Computed values

the first transition state in the aqueous cleavage of the B-N bond of B(NH2)(OH)-NHB(NH2)2 (a cluster model of boron nitride) by HF with H3O⁺, 3 further explicit waters, etchant at 1 mol/L, its parts already together, associative path; at this point: B-F forms; ωB97M-V/SMD//B3LYP-D4; B-N Wiberg bond order (bond to the leaving group): 1.02; central B atomic charge (IAO): 0.86 e; IAO charge on the leaving N: -0.83 e; WBI of the forming B–F bond: 0.17
aqueous B(OH)2-NHB(NH2)2, before any attack on the bond shown by the dash; ωB97M-V/SMD//B3LYP-D4; B-N Wiberg bond order (bond to the leaving group): 1.03; central B atomic charge (IAO): 0.92 e; IAO charge on the leaving N: -0.88 e; highest occupied molecular orbital (HOMO) energy: -9.137 eV; lowest virtual orbital energy ε_L (possibly a diffuse state): 0.571 eV
first intermediate in the aqueous cleavage of the B-N bond of B(OH)2-NHBH2 (a cluster model of boron nitride) by water (helped by H3PO4), 3 further explicit waters, etchant at 1 mol/L, associative path; at this point: adduct; ωB97M-V/SMD//B3LYP-D4; B-N Wiberg bond order (bond to the leaving group): 0.84; central B atomic charge (IAO): 0.87 e; IAO charge on the leaving N: -0.80 e
second intermediate in the aqueous cleavage of the B-N bond of B(NH2)(OH)-NHB(NH2)2 (a cluster model of boron nitride) by HF2⁻, 3 further explicit waters, etchant at 1 mol/L, associative path; at this point: adduct; ωB97M-V/SMD//B3LYP-D4; B-N Wiberg bond order (bond to the leaving group): 0.64; central B atomic charge (IAO): 0.91 e; IAO charge on the leaving N: -0.74 e; bond order (Wiberg) of the new B–F linkage: 0.70
second intermediate in the aqueous cleavage of the B-N bond of B(NH2)(OH)-NHB(NH2)2 (a cluster model of boron nitride) by HF with H3O⁺, 3 further explicit waters, etchant at 1 mol/L, its parts already together, associative path; at this point: adduct; ωB97M-V/SMD//B3LYP-D4; B-N Wiberg bond order (bond to the leaving group): 0.65; central B atomic charge (IAO): 0.94 e; IAO charge on the leaving N: -0.73 e; bond order (Wiberg) of the new B–F linkage: 0.75
second intermediate in the aqueous cleavage of the B-N bond of B(OH)2-NHB(NH2)2 (a cluster model of boron nitride) by F⁻, 3 further explicit waters, etchant at 1 mol/L, associative path; at this point: adduct; ωB97M-V/SMD//B3LYP-D4; B-N Wiberg bond order (bond to the leaving group): 0.55; central B atomic charge (IAO): 0.93 e; IAO charge on the leaving N: -0.75 e; bond order (Wiberg) of the new B–F linkage: 0.69
third transition state in the aqueous cleavage of the B-N bond of B(NH2)(OH)-NHB(NH2)2 (a cluster model of boron nitride) by F⁻, 3 further explicit waters, etchant at 1 mol/L, associative path; at this point: B-N breaks; ωB97M-V/SMD//B3LYP-D4; B-N Wiberg bond order (bond to the leaving group): 0.23; central B atomic charge (IAO): 0.92 e; IAO charge on the leaving N: -0.81 e
third transition state in the aqueous cleavage of the B-N bond of B(OH)2-NHB(NH2)2 (a cluster model of boron nitride) by HF2⁻, 3 further explicit waters, etchant at 1 mol/L, associative path; at this point: B-N breaks; ωB97M-V/SMD//B3LYP-D4; B-N Wiberg bond order (bond to the leaving group): 0.17; central B atomic charge (IAO): 0.99 e; IAO charge on the leaving N: -0.82 e
second intermediate in the aqueous cleavage of the B-N bond of B(OH)2-NHBH2 (a cluster model of boron nitride) by H3PO4, 3 further explicit waters, etchant at 1 mol/L, associative path; at this point: adduct; ωB97M-V/SMD//B3LYP-D4; B-N Wiberg bond order (bond to the leaving group): 0.83; central B atomic charge (IAO): 0.85 e; IAO charge on the leaving N: -0.80 e
second intermediate species formed when an aqueous HF₂⁻ ion breaks the boron–nitrogen bond of the SiBN model compound B(OH)₂-NHSiH₃, 3 further explicit waters, etchant at 1 mol/L, associative path; at this point: adduct; ωB97M-V/SMD//B3LYP-D4; B-N Wiberg bond order (bond to the leaving group): 0.60; central B atomic charge (IAO): 0.93 e; IAO charge on the leaving N: -0.86 e; bond order (Wiberg) of the new B–F linkage: 0.70
third transition state in the aqueous cleavage of the B-N bond of B(OH)2-NHB(NH2)2 (a cluster model of boron nitride) by water (helped by H3PO4), 3 further explicit waters, etchant at 1 mol/L, associative path; at this point: B-N breaks; ωB97M-V/SMD//B3LYP-D4; B-N Wiberg bond order (bond to the leaving group): 0.32; central B atomic charge (IAO): 0.91 e; IAO charge on the leaving N: -0.78 e
first transition state in the aqueous cleavage of the B-N bond of B(OH)2-NHBH2 (a cluster model of boron nitride) by acid hydrolysis with H3O⁺, 3 further explicit waters, etchant at 1 mol/L, associative path; at this point: B-O forms; ωB97M-V/SMD//B3LYP-D4; B-N Wiberg bond order (bond to the leaving group): 0.88; central B atomic charge (IAO): 0.89 e; IAO charge on the leaving N: -0.81 e; WBI of the forming B–O bond: 0.31